Calculated properties

Compound, Symmetry, Case, Method, Remark, Result
In3AlAs3Sb, Pmm2, "P substituting for Sb, 1 in 4", HSE06, -, theoretical largest spacing between adjacent energy levels near the Fermi level 0.774 eV; theoretical energy gap between occupied and unoccupied states 0.774 eV
Al₄CuAg₂, "R3m, #160", "Sn(Al) (next to 3 Ag, 6 Al and 3 Cu), 1 in 16", SOGGA, doubtful: it includes the strain energy of another functional's geometry, ΔE_sub 0.4 eV
(101)-oriented AlAuS₂ surface, "P4₂/m, #84", 8.3 Å film, PBEsol, -, theoretical band gap E_g 2.2 eV
AuLaAs, -, "thin (112̄0)-oriented layer, about 9 Å thick (on the ordered crystal's own axes), with Ag for the outermost Au", rMGGAC, -, E_vac − E_F 3.7 eV
Ca₄H₇F, "P4̄3m, #215", -, PBEsol+D3, -, theoretical band gap E_g 0.8 eV
Al8C3N4, R-3m, "Mg substituting for Al (next to 3 C), 1 in 24", LDA, -, density of electronic states g(E) within roughly 0.4 eV on either side of the Fermi level 0.125 states/eV per atom
(112̄0)-oriented Bi₃In₄Au₃ surface, "P3m1, #156", 6.7 Å film, r2SCAN, -, average nearest-neighbor distance 2.786 Å; extent of the slab's atomic coordinates along the surface normal 5.281 Å; minimum atomic pair distance r_min 2.649 Å
Ca₆SbP₅, "P31m, #157", -, r2SCAN, -, electron effective mass 0.30 m0
Sc2Te3, P21/m, "(010) surface, 8.1 Å film", LDA, -, theoretical band gap E_g 1.1 eV
B3Si, C2/m, "Zn substituting for B (site 4 of 4), 1 in 48", HSE06, doubtful: it includes the strain energy of another functional's geometry, ΔE_sub 4.0 eV
SnPb₃SSe₃, "Amm2, #38", "V(Sn) (q = 0), 32-atom cell", HSE06, "doubtful: the cells may differ in a second way, such as a distortion that only some of them made, so their differences needn't come from the stated change", theoretical largest spacing between adjacent energy levels near the Fermi level 0.508 eV; theoretical energy gap between occupied and unoccupied states 0.508 eV
Al₄Cu₂WNb₂, "Cm, #8", -, r2SCAN, doubtful: the cell and its end members may not have kept one structure, "energy of mixing ΔE_mix (reference states: W₃Cu₂Al₄ and Nb₃Cu₂Al₄, both in space group C2/m) -3.363 meV per atom"
Sn4GeTe5, R-3m, "(11-20) surface, 8.8 Å film", mBEEF, -, IP 4.6 eV
RuBr3, P63/mcm, "neutral Br interstitial, 24-atom cell", r2SCAN, -, density of electronic states g(E) within roughly 0.4 eV on either side of the Fermi level 0.583 states/eV per atom
TaNbSn3S7Se3, Cm, -, rev-vdW-DF2, -, "energy of mixing ΔE_mix (reference states: Nb₂Sn₃S₇Se₃ and Ta₂Sn₃S₇Se₃, both in space group Cm) -1.068 meV per atom"
Ga₄NP₂As, "Pmm2, #25", "P(N) (q = 0), 32-atom cell, from the pure elements", r²SCAN+SOC, -, formation energy -1.0 eV
CrCs₄SeS₃, "Cm, #8", -, r2SCAN, -, atomic volume 38 Å3/atom
Cs2BaCd2Se4, C2/m, "S substituting for Se (3-fold site), 1 in 12", evGW0@r²SCAN, -, theoretical largest spacing between adjacent energy levels near the Fermi level 2.868 eV; theoretical energy gap between occupied and unoccupied states 2.868 eV
(100)-oriented AlMn₂Si surface, "I4/mmm, #139", 3.7 Å film, PBEsol+SOC, -, maximum site-projected spin moment 3.024 Bohr magnetons; maximum on-site orbital magnetic moment (absolute value) 0.023 Bohr magnetons
BiRh₂MgO₆, "R3, #146", -, r2SCAN, -, cell length a 5.400 Å; unit-cell parameter c 13.56 Å
Bi₂Ni, "Pa3̄, #205", -, HSE06, -, density of electronic states g(E) within roughly 0.4 eV on either side of the Fermi level 0.399 states/eV per atom
TiHf₅CN₅, "Pm, #6", "C(N) (q = 0) (site 4 of 5), 24-atom cell, from the pure elements", PET-OMat-S (machine-learned potential), -, formation energy 1.4 eV
(100)-oriented IrF₄ surface, "Fdd2, #43", 9.4 Å film, HSE06, -, E_vac − E_CBM 6.9 eV
Ga₇N₂P₄As, "Cm, #8", -, SCAN+rVV10, -, theoretical energy gap between occupied and unoccupied states 0.000 eV